GaAl2As2Sb (Cm) was studied in PBE, where its enthalpy of formation equals -0.33 eV/atom.
Within PET-OMAD-S (machine-learned potential), Ti4PdPt3Sn2Si2 (Cmm2) is found to have an enthalpy of formation of -0.83 eV/atom.
BiSbTe3 (Cm) was studied in LDA (remark: doubtful: it includes the strain energy of another functional's geometry), where its enthalpy of formation equals -0.16 eV/atom.
InTe (P6_3/mmc) was studied in PBE+D3(BJ), where its enthalpy of formation equals -0.27 eV/atom. As measured, InTe (I4/mcm) has a formation enthalpy of -17.2 kcal/mol (298 K).